Computed values

We ran r2SCAN on SrCaCd2Sn2 [P3m1] (remark: without LO-TO splitting) and found that its ω<sub>max</sub>(Γ) is 178 cm^-1. We ran PBEsol on chalcopyrite CuAlSe<sub>2</sub> (remark: without LO-TO splitting) and found that its ω<sub>max</sub>(Γ) is 360 cm^-1. When Cs2FBr [R-3m] is calculated with PBEsol (remark: without LO-TO splitting), the ω<sub>max</sub>(Γ) is 149 cm^-1. We ran r2SCAN on trigonal Rh<sub>2</sub>Al<sub>3</sub> [P-3m1, #164] (same cell size and shape as Pt<sub>2</sub>Al<sub>3</sub>) (remark: without LO-TO splitting) and found that its ω<sub>max</sub>(Γ) is 322 cm^-1. When orthorhombic CaSnSb<sub>2</sub>O<sub>8</sub> [Cmmm, #65] is calculated with r2SCAN (remark: without LO-TO splitting), the ω<sub>max</sub>(Γ) is 772 cm^-1. We ran r2SCAN on tetragonal SrAc<sub>2</sub>S<sub>2</sub>H<sub>4</sub> [I4/mmm, #139] (remark: without LO-TO splitting) and found that its ω<sub>max</sub>(Γ) is 1039 cm^-1. When rhombohedral KFePb<sub>2</sub>O<sub>6</sub> [R3, #146] is calculated with MACE-MPA-0 (machine-learned potential) (remark: not the ground state; doubtful: it relaxed to a cell whose proportions differ from the given one's by over 8%; without LO-TO splitting), the ω<sub>max</sub>(Γ) is 546 cm^-1. We ran PBEsol on NbVRuC [P-3m1] (remark: without LO-TO splitting) and found that its ω<sub>max</sub>(Γ) is 689 cm^-1. We ran PET-OMAD-S (machine-learned potential) on tetragonal WRh<sub>2</sub>Al [P4/mmm, #123] (remark: without LO-TO splitting) and found that its ω<sub>max</sub>(Γ) is 336 cm^-1. When In3AlSb2As2 [C2] (at 0.5 GPa) is calculated with SevenNet-l3i5 (machine-learned potential) (remark: without LO-TO splitting), the ω<sub>max</sub>(Γ) is 331 cm^-1. When monoclinic Hg<sub>2</sub>Cd<sub>2</sub>Se<sub>3</sub>Te [Pm, #6] (+1.5% biaxial strain in (100), no Poisson relaxation) is calculated with PBEsol (remark: without LO-TO splitting), the ω<sub>max</sub>(Γ) is 177 cm^-1. When rhombohedral Y<sub>2</sub>CrN [R-3m, #166] is calculated with HSE06 (remark: without LO-TO splitting), the ω<sub>max</sub>(Γ) is 364 cm^-1.